## glassy 33.3In2O3–26.7ZnO–20GeO2–20SiO2 (mol%)
r²SCAN with HSE06's shift results
remark: a learned potential made the glass
refractive index at a wavelength of 633 nm: 1.937

## glassy 42.9In2O3–27.1WO3–20ZnO–10SnO2 (mol%)
DFT-r2SCAN results
remark: a learned potential made the glass
static dielectric constant: 16.3

## glassy Si0.75Zr0.25O0.58N0.947
r²SCAN+rVV10 results
remark: a learned potential made the glass
material density: 3.619 g/cc
Young's modulus (Y): 169 GPa
⟨CN_cation⟩: 4.45
mean nearest-neighbour bond distance: 1.851 angstrom
E_form: -1.89 eV/atom

## amorphous Si45C22H22N11 at 2.372 g/cm³
r²SCAN+rVV10 results
remark: a learned potential made the glass
Young's modulus (Y): 150 GPa
mean nearest-neighbour bond distance: 1.946 angstrom
E_form: -0.0941 eV/atom
pressure (p): -2.4 GPa

## amorphous In66Sn23Al11 oxide
r²SCAN+rVV10 results
remark: a learned potential made the glass
material density: 6.444 g/cc
Young's modulus (Y): 117 GPa
⟨CN_cation⟩: 5.54
mean nearest-neighbour bond distance: 2.105 angstrom
E_form: -1.93 eV/atom

## glassy Sb30Ge9Se61
r²SCAN with HSE06's shift results
remark: a learned potential made the glass; this method failed a lab check: Tauc gap, between like materials
calculated Tauc optical gap: 1.52 eV

## glassy 32.4La2O3–41.4TiO2–20.7HfO2–5.5Lu2O3 (mol%)
DFT-r2SCAN results
remark: a learned potential made the glass
static dielectric constant: 24.1

## glassy Ge48Sb9Si5Se38
r²SCAN+rVV10 results
remark: a learned potential made the glass
material density: 4.906 g/cc
Young's modulus (Y): 42.4 GPa
average atomic coordination: 3.18
mean nearest-neighbour bond distance: 2.492 angstrom
E_form: -0.0629 eV/atom

## amorphous Co61B34W5
DFT-r2SCAN results
remark: a learned potential made the glass
material density: 8.871 g/cc
average atomic coordination: 11.9
mean nearest-neighbour bond distance: 2.345 angstrom
E_form: -0.0206 eV/atom

## amorphous Sb25Ge5Te70
r²SCAN with HSE06's shift results
remark: a learned potential made the glass; this method failed a lab check: Tauc gap, between like materials
calculated Tauc optical gap: 0.543 eV

## amorphous Ti75Nb15Al10 oxide
r²SCAN+rVV10 results
remark: a learned potential made the glass
material density: 3.997 g/cc
Young's modulus (Y): 117 GPa
⟨CN_cation⟩: 5.57
mean nearest-neighbour bond distance: 1.934 angstrom
E_form: -3.20 eV/atom

## glassy Sb51Si13Te36
r²SCAN+rVV10 results
remark: a learned potential made the glass
material density: 5.550 g/cc
Young's modulus (Y): 25.2 GPa
average atomic coordination: 2.87
mean nearest-neighbour bond distance: 2.786 angstrom
E_form: 0.0724 eV/atom

## glassy As28In11Se61
r²SCAN+rVV10 results
remark: a learned potential made the glass
material density: 4.765 g/cc
Young's modulus (Y): 18.2 GPa
mean nearest-neighbour bond distance: 2.526 angstrom
E_form: -0.177 eV/atom

## glassy 51.4HfO2–21.5La2O3–17.4Al2O3–9.7BaO (mol%)
DFT-r2SCAN results
remark: a learned potential made the glass
static dielectric constant: 19.4

## glassy 38.5Al2O3–38.5TiO2–15.4Ta2O5–7.7HfO2 (mol%)
r²SCAN with HSE06's shift results
remark: a learned potential made the glass
calculated Tauc optical gap: 4.38 eV
refractive index at a wavelength of 633 nm: 1.991

## glassy Ge31As25Sb13Te31
r²SCAN with HSE06's shift results
remark: a learned potential made the glass; this method failed a lab check: Tauc gap, between like materials
calculated Tauc optical gap: 0.429 eV